Simulation summary

| Formula | Symmetry | Theory | Result |
|---|---|---|---|
| GaAl3As2P2 | Pm | LAK | volume 22.2 Å³/atom |
| Mo2PtNiSi2 | F-43m, No. 216 | DFT-PBEsol | volume 15.4 Å³/atom |
| MnB4 | Pnnm | DFT-r2SCAN | net moment 0.13 μB/atom |
| NbCrW | P-4m2 | PET-OMat-S (machine-learned potential) | shear modulus (Hill average) 66.39 GPa; Young's modulus (Hill average) 181.4 GPa; elastic constant C11 325.8 GPa; elastic constant C12 170.5 GPa; elastic constant C13 184.8 GPa; elastic constant C33 302.4 GPa |